{"formula": "Ca1 Pb1 S4 Sr2", "sg": "P2/m", "xc": "r2SCAN+rVV10 shifted to the HSE06 gap", "refractive index at 589 nm (at 5° from a)": 2.47, "refractive index at 589 nm (along b)": 2.50, "refractive index at 589 nm (nearly perpendicular to the ab plane)": 2.50}
{"formula": "Al1 K2 Na1 Sb2", "sg": "Ibam", "xc": "r2SCAN+rVV10 shifted to the HSE06 gap", "refractive index at 589 nm (along a)": 3.32, "refractive index at 589 nm (along b)": 3.17, "refractive index at 589 nm (along c)": 3.45}
{"formula": "ordered In₀.₅Ga₀.₅N", "sg": "Pmc2₁", "xc": "r2SCAN shifted to the HSE06 gap", "refractive index at 589 nm (along a)": 2.55, "refractive index at 589 nm (along b)": 2.64, "refractive index at 589 nm (along c)": 2.66}
{"formula": "Ag2 Ca1 Se4 Sn1", "sg": "I222", "xc": "r2SCAN+rVV10 shifted to the HSE06 gap", "refractive index at 589 nm (along a)": 3.21, "refractive index at 589 nm (along b)": 2.80, "refractive index at 589 nm (along c)": 3.46}
{"formula": "NiIn(BO3)2", "sg": "P-1", "xc": "r2SCAN+U shifted to the HSE06 gap", "refractive index at 589 nm (at 57° from c)": 2.02, "refractive index at 589 nm (at 34° from c)": 2.80, "refractive index at 589 nm (at 27° from a)": 3.06}
{"formula": "augelite (Al₂(PO₄)(OH)₃)", "observed": "refractive index = 1.576 (augelite, at 589 nm, single listed value)", "xc": "r2SCAN shifted to the HSE06 gap", "refractive index at 589 nm (along b)": 1.55, "refractive index at 589 nm (along a)": 1.56, "refractive index at 589 nm (perpendicular to the ab plane)": 1.57}
{"formula": "Bi2 O3", "sg": "R3̄c", "observed": "Bi2 O3 (P21/c): refractive index = 2.45 (at 589 nm); Bi2 O3 (α, P21/c): refractive index = 2.43 (at 589 nm)", "xc": "r2SCAN shifted to the HSE06 gap", "refractive index at 589 nm (across c)": 2.61, "refractive index at 589 nm (along c)": 2.57}
{"formula": "Ba3 In1 P3", "sg": "Cmce", "xc": "r2SCAN+rVV10 shifted to the HSE06 gap", "refractive index at 589 nm (along a)": 3.52, "refractive index at 589 nm (along b)": 3.29, "refractive index at 589 nm (along c)": 3.30}